Simulation summary

MGGAC run on tantalum tin sulfide TaSn3S8 (C2/m, monoclinic) finished: DOS within ~0.4 eV of E_F = 0.169 states/eV per atom
vdW-DF-C09 run on Mg6AuBi2 (P-62m) finished: DOS within ~0.4 eV of E_F = 0.262 states/eV per atom
v2-sregTM run on Pt5AlSn (P4/mmm), neutral H interstitial, 28-atom cell finished: DOS within ~0.4 eV of E_F = 0.392 states/eV per atom
TM run on copper(II) chromite (Fd-3m, cubic), point defect Ni_Cr, 25% Ni doping finished: DOS within ~0.4 eV of E_F = 0.501 states/eV per atom, spin polarization P close to the Fermi level = 97.75 %, net spin magnetic moment per cell = 8 Bohr magnetons, maximum site-projected spin moment = 2.516 Bohr magnetons